When Nb4Ta3 (space group R3m, No. 160) is calculated with SevenNet-0 (machine-learned potential), the shear modulus (Hill average) is 9.11 GPa, the Young's modulus (Hill average) is 26.90 GPa, the elastic constant C11 is 193.2 GPa, the elastic constant C12 is 172.1 GPa, the elastic constant C13 is 182.6 GPa and the elastic constant C33 is 190.7 GPa. When Ta2Zr3Hf3N2 (space group Fmmm, No. 69) is calculated with PET-OMAD-S (machine-learned potential), the shear modulus (Hill average) is 70.47 GPa, the Young's modulus (Hill average) is 183.1 GPa, the Poisson's ratio (Hill average) is 0.299, the longitudinal speed of sound in a polycrystal is 4.628 km/s, the transverse speed of sound in a polycrystal is 2.478 km/s and the elastic Debye temperature is 318.3 K. When GaRh3C (space group Pm-3m, No. 221) is calculated with HSE06 hybrid DFT, the shear modulus (Hill average) is 88.48 GPa, the Young's modulus (Hill average) is 237.5 GPa, the elastic constant C11 is 396.3 GPa, the elastic constant C12 is 177.3 GPa, the elastic constant C44 is 76.71 GPa and the Poisson's ratio (Hill average) is 0.342. We ran GGA-PBEsol on Hg3Zn2Te5 (space group I-4m2, No. 119) and found that its shear modulus (Hill average) is 16.08 GPa, its Young's modulus (Hill average) is 43.09 GPa, its elastic constant C11 is 71.49 GPa, its elastic constant C12 is 25.34 GPa, its elastic constant C13 is 38.00 GPa and its elastic constant C33 is 58.01 GPa.